DFT results

HSE06 + SOC predicts that an In₀.₃₁₂₅Al₀.₅Ga₀.₁₈₇₅N/In₀.₁₈₇₅Al₀.₅Ga₀.₃₁₂₅N heterostructure on GaN(0001) (remark: the electron barrier from the first layer into the second missed its lab check) has a calculated band gap E_g of In₀.₃₁₂₅Al₀.₅Ga₀.₁₈₇₅N of 2.870 eV. HSE06 + SOC gives In0.375Ga0.625P0.3125Sb0.6875/Cd0.5Mg0.5Se0.6875Te0.3125 on InAs(110) (remark: the hole barrier from the first layer into the second missed its lab check) a calculated band gap E_g of In₀.₃₇₅Ga₀.₆₂₅P₀.₃₁₂₅Sb₀.₆₈₇₅ of 0.522 eV. HSE06 + SOC gives an In₀.₇₅Ga₀.₂₅As₀.₃₇₅Sb₀.₆₂₅/AlGaSb (93.75% Al) heterostructure on GaSb(110) a calculated band gap E_g of In₀.₇₅Ga₀.₂₅As₀.₃₇₅Sb₀.₆₂₅ of 0.147 eV.